DFT results

DFT (LDA) run on orthorhombic VMnB₄ [Pmmm, no. 47], neutral point defect Vac_Mn, 24-atom cell, μi = μi(pure element) (remark: doubtful: it includes the strain energy of another functional's geometry) finished: formation energy = 1.60 eV
PBE+D3 run on orthorhombic Sn₃ZnO₄ [Amm2, no. 38] finished: directionally averaged hole effective mass (harmonic mean) = 0.838 mₑ
vdW-DF run on (110) rock salt titanium nitride surface, d_slab = 7.4 Å (remark: doubtful: it includes the strain energy of another functional's geometry) finished: surface formation energy = 2.79 J m-2
r2SCAN+D4 run on B2 CaTl, neutral point defect V_Tl, 32-atom cell, Tl-rich growth conditions (remark: doubtful) finished: formation energy = 1.08 eV
DFT (PBE) run on gupeiite (triiron silicide) finished: electronic density of states near the Fermi level (within about 0.2 eV) = 0.758 states/eV per atom, average Fermi velocity = 2.633 10⁵ m/s, spin polarization near the Fermi level = -10.72 %, highest spin moment of any atom = 2.524 μB; vs observed: ordered moment = 2.15 μB (Cu2MnAl type, for Fe, Fe II site)
DFT (PBE) run on (101) tetragonal La₂Cu₂In surface [P4/mbm, no. 127], d_slab = 7.1 Å finished: electronic density of states near the Fermi level (within about 0.2 eV) = 0.929 states/eV per atom
DFT (LDA) run on monoclinic BiSbN₂F₂ [C2/c, no. 15], atomically thin sheet, thickness 1 layer finished: cleaving energy = 0.42 J m-2
hybrid DFT (HSE06) run on (112̄0) rhombohedral ordered MgS₀.₈Se₀.₂ surface [R3m, no. 160], d_slab = 6.0 Å finished: electron affinity = 2.77 eV